Computed values

Within AM05, Zr3Ti5Si8 (space group Pm) (remark: doubtful: it includes the strain energy of another functional's geometry) is found to have a formation energy of -0.91 eV/atom.
Pb3Zn4S7 (space group Cm) was studied in SG4 (remark: doubtful: it includes the strain energy of another functional's geometry), where its formation energy equals -0.48 eV/atom.
KGeO (space group I4/mmm) was studied in HSE06 (remark: doubtful: it includes the strain energy of another functional's geometry), where its formation energy equals -0.84 eV/atom.
CaPbSn2O6 (space group P4/mmm) was studied in r²SCAN, where its formation energy equals -1.97 eV/atom.
Sc2TiO (space group P63/mmc) was studied in MACE-MPA-0 (machine-learned potential), where its formation energy equals -1.47 eV/atom.
BeNa2GeS4 (space group I-4) was studied in r²SCAN, where its formation energy equals -1.05 eV/atom.
Within PBEsol, Ti2Ir3Ru3 (space group P-3m1) is found to have a formation energy of -0.44 eV/atom.
Within r²SCAN, TaWN2 (space group P-3m1) is found to have a formation energy of -0.66 eV/atom.
Hg3Zn2Te5 (space group Cm) was studied in PET-OMat-S (machine-learned potential), where its formation energy equals -0.28 eV/atom.
Within SevenNet-l3i5 (machine-learned potential), KGdRu2O6 (space group P4/mmm) is found to have a formation energy of -1.61 eV/atom.
AgMnZnAsTe4 (space group I-4) was studied in r²SCAN, where its formation energy equals -0.22 eV/atom.
CoPtSi (space group P63/mmc) was studied in MACE-MPA-0 (machine-learned potential), where its formation energy equals -0.42 eV/atom.
Within vdW-DF-cx, LaPd5 (space group F-43m) is found to have a formation energy of -0.49 eV/atom.
Within PBEsol, Ca6STeSe4 (space group C2/m) is found to have a formation energy of -1.98 eV/atom.
Within optB86b-vdW, Nb3B4 (space group Immm) is found to have a formation energy of -0.78 eV/atom.
Within SevenNet-l3i5 (machine-learned potential), CuInSn6 (space group R-3) (remark: doubtful: it relaxed to a cell whose proportions differ from the given one's by over 8%) is found to have a formation energy of 0.08 eV/atom.